First-principles data

Calculations on a surface Rh atom (bonded to 9 Rh, and to Cl of the adsorbate; level with the adsorbate-free surface's top heavy atom; one of 6 alike) beside the adsorbed product of the step MoO2Cl* → MoO2* + Cl* (earlier: MoO2Cl2 dissociates at its bond to Cl) on pristine rhodium (111) substrate (coverage 1.01 × 10¹⁴ cm⁻²) with r²SCAN on r²SCAN+rVV10 geometries (remark: the product may have lower forms) yield a ground-state Bader charge of Rh of 0.09 e, a net Bader charge of the core-ionized rhodium atom, core-hole charge included of -0.04 e and a CLS_max − CLS_min for Rh 3d5/2 over like atoms (initial state) of 0.10 eV.